Crystal, Symmetry, Case, Functional, Remark, Result
Sr3IrN3, P63/m, "O substituting for N, 1 in 12", DFT (r2SCAN), doubtful, average distance from the dopant atom to the nearest neighboring atom 2.005 angstrom
FeSO4F, C2/c, "Cl substituting for O (site 1 of 2), 1 in 16", DFT (r2SCAN), not the ground state, average distance from the dopant atom to the nearest neighboring atom 2.031 angstrom; change in cell volume per atom 8.845 %
SiC2N4, Pn-3m, "Ge substituting for N, 1 in 16", DFT (r2SCAN), -, average distance from the dopant atom to the nearest neighboring atom 1.742 angstrom; change in cell volume per atom 0.144 %
LaSi2TaO8, I-4, "Cl at the O position (site 2 of 2), 1 in 32", hybrid DFT (HSE06), -, average distance from the dopant atom to the nearest neighboring atom 2.596 angstrom; change in cell volume per atom 10.36 %
NbRb2F6, P-3m1, "O at the F position, 5.56% O", DFT (r2SCAN), -, average distance from the dopant atom to the nearest neighboring atom 1.752 angstrom
Cd3PI3, Pm, "Hg at the Cd position (site 2 of 3), 1 in 12", hybrid DFT (HSE06), doubtful: two programs disagree under PBEsol, average distance from the dopant atom to the nearest neighboring atom 2.417 angstrom
Rb3SbF6, R3, "Cl substituting for F (site 1 of 2), 1 in 24", DFT-PBEsol, -, average distance from the dopant atom to the nearest neighboring atom 2.949 angstrom; change in cell volume per atom 3.664 %
beta-MoZnO4, -, "Ge at the O position (2-fold site), 12.5% Ge", hybrid DFT (HSE06), doubtful: two programs disagree under PBEsol, average distance from the dopant atom to the nearest neighboring atom 1.854 angstrom
AgTeF6, P-31c, "Cl at the F position, 1 in 24", DFT-PBEsol, doubtful: a label or description may not fit the structure that was computed, average distance from the dopant atom to the nearest neighboring atom 2.388 angstrom
CuBC4N4, P-43m, "Se at the N position, 25% Se", DFT (r2SCAN), "doubtful: the cells may differ in a second way, such as a distortion that only some of them made, so their differences needn't come from the stated change", average distance from the dopant atom to the nearest neighboring atom 1.684 angstrom; change in cell volume per atom 20.48 %
orthorhombic AgCNS, -, "In at the Ag position, 1 in 8", DFT (r2SCAN), -, average distance from the dopant atom to the nearest neighboring atom 2.544 angstrom; change in cell volume per atom -0.710 %
Ag2SiSe3, P2_1/c, "Cl at the Se position (4-fold site), 1 in 12", DFT (r2SCAN), -, average distance from the dopant atom to the nearest neighboring atom 2.089 angstrom; change in cell volume per atom 1.073 %